Calculated properties

## diamond (carbon), -1% (001) biaxial strain
PBE+D4 results
remark: without LO-TO splitting
maximum zone-center phonon frequency (no LO-TO splitting): 1331 cm^-1
experiment: unstrained C (diamond, Fd-3m): highest zone-centre phonon = 1332 cm⁻¹ (single crystal, Raman)

## Ni2CuSn [Amm2, no. 38]
DFT (LDA) results
mean density of states in a window of roughly ±0.2 eV centred on EF: 0.611 states/eV per atom

## lutetium orthoaluminate (LuAlO3) [R3c, no. 161], +0.8% (0001) biaxial strain
DFT-PBEsol results
mean atomic volume: 10.1 Å3/atom

## WSSe [P-6m2, no. 187]
PET-OMAD-S+D3(BJ) (machine-learned potential) results
mean atomic volume: 17.7 Å3/atom

## TiNbSi4 [F222, no. 22]
MACE-MPA-0 (machine-learned potential) results
remark: without LO-TO splitting
maximum zone-center phonon frequency (no LO-TO splitting): 383 cm^-1

## Co3Ag [Pmmm, no. 47]
MACE-MPA-0 (machine-learned potential) results
bulk modulus B: 147 GPa

## Cs2ClBr [R-3m]
DFT (r2SCAN) results
lowest q = 0 optical phonon frequency ν_opt (minus sign if imaginary): 47.71 cm^-1
direction-averaged optical dielectric constant: 2.389

## KScRu2O6 [Amm2, no. 38]
DFT-PBE results
mean atomic volume: 12.2 Å3/atom

## IrCo3 [P-6m2, no. 187]
DFT-PBEsol results
heat of formation: 0.07 eV/atom

## Na2MoO4 [Fd-3m], +1% uniaxial strain along [001], other dimensions held
DFT-PBEsol results
calculated direct band gap: 4.450 eV
experiment: unstrained Na2MoO4 (Fd-3m): optical gap = 4.57 eV (absorption edge from [F(R)hv]^2 plot, UV-Vis diffuse reflectance)

## VPtS2Se2 [P2/m, no. 10]
PBE+D3(BJ) results
a-axis lattice constant: 5.268 angstrom
unit cell dimension b: 3.462 angstrom
lattice parameter c: 6.196 angstrom
density: 6.881 g cm⁻³
avg. NN distance rNN: 2.431 angstrom
angle β between the conventional lattice vectors a and c: 91.72 °

## CoPt3GeSi3 [Pm, no. 6], at 4 GPa
MACE-MPA-0 (machine-learned potential) results
mean atomic volume: 14.4 Å3/atom